{"compound": "Rb2F13", "space_group": "P-1", "method": "r2SCAN meta-GGA", "electron density of states mass [m_e]": 6.9, "effective density of conduction states at 300 K [per cm³]": 4.5e+20, "distance to the next conduction band of its spin [eV]": 0.58, "distance to the conduction bottom of the other spin [eV]": 0.69, "hole mass [m_e]": 8.1, "hole density of states mass [m_e]": 9.7}
{"compound": "strontium palladium titanium oxide Sr2PdTiO6", "space_group": "No. 14", "method": "r2SCAN meta-GGA", "electron density of states mass [m_e]": 2.7, "effective density of conduction states at 300 K [per cm³]": 1.1e+20, "distance to the next conduction band [eV]": 0.00, "hole mass [m_e]": 3.7, "hole density of states mass [m_e]": 11, "effective density of valence states at 300 K [per cm³]": 9e+20}
{"compound": "potassium silver fluoride KAg2F3", "space_group": "No. 36", "method": "r2SCAN meta-GGA", "electron density of states mass [m_e]": 0.57, "effective density of conduction states at 300 K [per cm³]": 1.1e+19, "distance to the next conduction band [eV]": 3.37, "hole mass [m_e]": 4.2, "hole density of states mass [m_e]": 4.4, "effective density of valence states at 300 K [per cm³]": 2.3e+20}
{"compound": "cesium potassium technetium iodide CsKTcI6", "space_group": "No. 149", "method": "r2SCAN+rVV10", "electron density of states mass [m_e]": 11, "effective density of conduction states at 300 K [per cm³]": 9.5e+20, "distance to the next conduction band of its spin [eV]": 0.01, "hole mass [m_e]": 28, "hole density of states mass [m_e]": 12, "effective density of valence states at 300 K [per cm³]": 1.1e+21}